First-principles data

## non-crystalline In–Ga–Zn oxide with [In]:[Ga]:[Zn] = 3:2:1, In atom (bonded to 5 O; to 6 O without the defect; 2.14 Å from the defect) at an O vacancy (charge 0; the missing O was bonded to 3 In and 1 Ga; nearest metals In at 1.9 Å, In at 2.1 Å, In at 2.4 Å, Ga at 2.4 Å and Ga at 3.7 Å)
DFT-r2SCAN results
remark: such values missed their lab check, which had only other elements; a learned potential made the glass; it may ionize in a larger cell
¹¹⁵In quadrupolar coupling constant C_Q: 225 MHz
electric field gradient asymmetry parameter: 0.87

## oxidation of the In–Sb bond in the InSb cluster model In(OH)2(H2O)-SbH2 by Br2 in aqueous solution, 3 further explicit waters, etchant at 1 mol/L, multistep oxidation
ωB97M-V/C-PCM//B3LYP-D4 results
remark: this method missed its lab check; includes the metal's uptake of water; the metal may hold too few waters
relative Gibbs free energy of INT1 vs. separated reactants (bond intact, oxidant split, no new non-water group on the metal, 25 °C): -165.1 kJ mol⁻¹
ΔG_INT2 vs. infinitely separated reactants, intact bond and no new non-aqua ligand at the metal after oxidant scission, 25 °C: -200.9 kJ mol⁻¹
ΔG(TS3, In–Sb cleavage) vs. separated reactants at 25 °C: -153.1 kJ mol⁻¹
ΔG of the product complex vs. separated reactants (25 °C): -297.6 kJ mol⁻¹

## (101)-oriented alpha-cristobalite SiO2 with 4.9 Q3 Si-OH surface sites per nm², band of the bend of OH bonded to Si (mixed with the Si-O stretch of OH bonded to Si; motion of the slab's own bonds; the 3rd highest in wavenumber of 3 such; one mode per cell) at the reacting site before the step O-Ru(C5H5)(CO)2* + H2O → O-Ru(OH)(CO)2* + CpH (earlier: RuCpEt(CO)2 binds at O-H and loses Et as C2H6), 1.6 nm² cell
r²SCAN+rVV10 results
weight of the assigned motion in the band: 53 %

## gaseous Fe(acac)3, name: tris(acetylacetonato)iron
PBE0-D3(BJ)//ωB97X-D3(BJ) results
remark: not checked against measurements; a ground state's spin is unsure
adiabatic IP: 7.46 eV